Computed values

formula  space group  theory  result
La4SiAs2  I-42d  r²SCAN+rVV10  plasma frequency ωp 2.04 eV; rms electron group velocity at EF 2.07 ×10⁵ m/s; bulk resistivity × electron mean free path 26.6 ×10⁻¹⁶ Ω m²
InRuLa2  Cmcm  DFT (r2SCAN)  plasma frequency ωp 3.14 eV; rms electron group velocity at EF 3.35 ×10⁵ m/s; bulk resistivity × electron mean free path 19.1 ×10⁻¹⁶ Ω m²; lowest Drude plasma frequency 1.80 eV; maximum plasma energy ħω_p 3.97 eV; resistivity scaling figure of merit ρλ for the best axis 13.5 ×10⁻¹⁶ Ω m²
Zr3Al2  P42/mnm  DFT (r2SCAN)  plasma frequency ωp 2.67 eV; rms electron group velocity at EF 2.25 ×10⁵ m/s; bulk resistivity × electron mean free path 17.0 ×10⁻¹⁶ Ω m²; lowest Drude plasma frequency 2.12 eV; maximum plasma energy ħω_p 3.52 eV; resistivity scaling figure of merit ρλ for the best axis 10.7 ×10⁻¹⁶ Ω m²
HfZr2Ru3  P4/mmm  DFT (r2SCAN)  plasma frequency ωp 4.48 eV; rms electron group velocity at EF 7.81 ×10⁵ m/s; bulk resistivity × electron mean free path 19.6 ×10⁻¹⁶ Ω m²; lowest Drude plasma frequency 4.36 eV; maximum plasma energy ħω_p 4.53 eV; resistivity scaling figure of merit ρλ for the best axis 19.5 ×10⁻¹⁶ Ω m²